Ti4Ir3PtGe4 in No. 215 by DFT (r2SCAN) → bulk modulus 174 GPa
MgHgZn2S4 in No. 156 by DFT (PBEsol) → bulk modulus 66 GPa
NaAgS in No. 216 by DFT (PBEsol) → bulk modulus 50 GPa
Ti4Si3Ge in No. 12 by PET-MAD-S 1.6 (machine-learned potential) → bulk modulus 126 GPa
Zr2BC in No. 38 by hybrid DFT (HSE06) → bulk modulus 205 GPa
BaAu5Zn in No. 119 by PET-OMat-S (machine-learned potential) → bulk modulus 86 GPa
Au3PS4 in No. 215 by PET-OMAD-S (machine-learned potential) → bulk modulus 81 GPa
Ba3CaIr2Ag2N2 in Fmmm by MACE-MPA-0 (machine-learned potential) → bulk modulus 45 GPa
LiAlSe2 in P-4m2 by rev-vdW-DF2 → bulk modulus 22 GPa
In2AsSb in No. 166 by DFT (r2SCAN) → bulk modulus 62 GPa
CaTlO6Cl in P312 by DFT (LDA) → bulk modulus 102 GPa
Sn2GeSi2 in No. 166 by PET-MAD-S 1.6 (machine-learned potential) → bulk modulus 59 GPa
SrAg2O2 in No. 164 by SevenNet-0 (machine-learned potential) → bulk modulus 86 GPa
Rb4AuBr3 in No. 65 by DFT (PBEsol) → bulk modulus 13 GPa
IrZn2 in No. 189 by PET-MAD-S 1.6 (machine-learned potential) → bulk modulus 149 GPa
Pd4AuCuSn2 in Amm2 by DFT (PBEsol) → bulk modulus 164 GPa
MgHgS2 in No. 160 by N12 → bulk modulus 57 GPa
Mg2CuGa3 in No. 25 by DFT (PBEsol) → bulk modulus 64 GPa
Ba2LuAuO6 in No. 225 by PET-MAD-S 1.6+D3(BJ) (machine-learned potential) → bulk modulus 136 GPa
SrZrPd2 in No. 123 by SevenNet-l3i5 (machine-learned potential) → bulk modulus 71 GPa
Sr2IrRuFe2Si4 in C222 by DFT (PBEsol) → bulk modulus 95 GPa
HfMo3C4 in Cmmm by PET-OMat-S (machine-learned potential) → bulk modulus 288 GPa
Eu2Cu2SiGe in No. 187 by hybrid DFT (HSE06) (remark: doubtful: it relaxed to a cell whose proportions differ from the given one's by over 8%) → bulk modulus 57 GPa
Rb2In2PbSn in No. 99 by DFT (PBEsol) → bulk modulus 19 GPa